RPBE//rev-vdW-DF2 gives CpH adsorbed on Al-terminated RuAl(100) (remark: the same calculation in rev-vdW-DF2 missed its lab check on binding energies) an adsorption free energy in the harmonic approximation at 200 °C and 10 Pa of 0.74 eV, an adsorption free energy in the harmonic approximation at 300 °C and 10 Pa of 1.02 eV and an adsorption free energy in the harmonic approximation at 400 °C and 10 Pa of 1.30 eV.